Simulation summary

## short-circuited Ru(0001)/Hf0.5Zr0.5O2(111)/Ru(0001) capacitor with a polar Pca2_1 film, 6 cation planes thick, ordered alloy, hcp Ru strained to fit the film, abrupt single-domain model, polarization counted from cubic fluorite, with 1 O added for each outermost cation at its top interface
PBEsol on r2SCAN+rVV10 geometries results
remark: not checked against measurements
ΦBn(P↑) − ΦBn(P↓), averaged over both interfaces: -0.06 eV
energy difference between polarization states (up minus down): -0.48 J m⁻²

## short-circuited metal-insulator-metal stack (metal: Pt(111), insulator: wurtzite Al0.67Sc0.33N(0001)), 8 cation planes thick, ordered alloy with zigzag chains of the rarer cation, fcc Pt strained to fit the film, abrupt single-domain model, with Al in place of all the outermost cations at its top interface
TASK on r2SCAN+rVV10 geometries results
remark: not checked against measurements
ΦBn(P↑) − ΦBn(P↓), averaged over both interfaces: -0.26 eV

## TiN/o-Hf0.5Zr0.5O2/TiN stack in short circuit ((001)-oriented Pca2_1 film, Ti-terminated (111) electrodes), 8 cation planes thick, ordered alloy, rock-salt TiN strained to fit the film, abrupt single-domain model, polarization counted from cubic fluorite, with 1/2 F added for each outermost cation at its top interface
RPBE on r2SCAN+rVV10 geometries results
remark: not checked against measurements; sensitive to spin
ΦBn(P↑) − ΦBn(P↓), averaged over both interfaces: 0.26 eV

## a shorted capacitor of tetragonal (P4mm) BaTiO3 (001) between RuO2-ended SrRuO3(001) electrodes, 17 cation planes thick, ending in BaO, cubic perovskite SrRuO3 strained to fit the film, abrupt single-domain model, with Pb in place of all the outermost cations at its top interface
TASK on r2SCAN+rVV10 geometries results
remark: not checked against measurements; sensitive to spin; a band edge is near the Fermi level in r2SCAN+rVV10, so carriers may spill into the film
ΦBn(P↑) − ΦBn(P↓), averaged over both interfaces: 0.14 eV

## short-circuited W(110)/Hf0.5Zr0.5O2(001)/W(110) capacitor with a polar Pca2_1 film, 8 cation planes thick, ordered alloy, bcc W strained to fit the film, abrupt single-domain model, polarization counted from cubic fluorite, with 1/2 O removed for each outermost cation at its top interface
RPBE on r2SCAN+rVV10 geometries results
remark: not checked against measurements
ΦBn(P↑) − ΦBn(P↓), averaged over both interfaces: -0.44 eV
energy difference between polarization states (up minus down): 0.26 J m⁻²

## a shorted capacitor of polar (Pca21) Hf0.5Zr0.5O2 (001) between Mo(110) electrodes, 8 cation planes thick, ordered alloy, bcc Mo strained to fit the film, abrupt single-domain model, polarization counted from cubic fluorite, with 1/2 F added for each outermost cation at its top interface
TASK on r2SCAN+rVV10 geometries results
remark: not checked against measurements
ΦBn(P↑) − ΦBn(P↓), averaged over both interfaces: 0.27 eV

## metal-ferroelectric-metal stack of (001)-oriented P4mm PbTiO3 and Pt(001) electrodes at zero bias, 17 cation planes thick, ending in TiO2, fcc Pt strained to fit the film, abrupt single-domain model, with Hf in place of all the outermost cations at its top interface
PBEsol on r2SCAN+rVV10 geometries results
remark: not checked against measurements; a band edge may be pinned at the Fermi level
ΦBn(P↑) − ΦBn(P↓), averaged over both interfaces: 0.78 eV

## short-circuited metal-insulator-metal stack (metal: Al(111), insulator: wurtzite Al0.67Sc0.33N(0001)), 8 cation planes thick, ordered alloy with zigzag chains of the rarer cation, fcc Al strained to fit the film, abrupt single-domain model, with 1/3 O added for each outermost cation at its top interface
PBEsol on r2SCAN+rVV10 geometries results
remark: not checked against measurements; an electrode reconstructed
ΦBn(P↑) − ΦBn(P↓), averaged over both interfaces: -0.52 eV
energy difference between polarization states (up minus down): -0.23 J m⁻²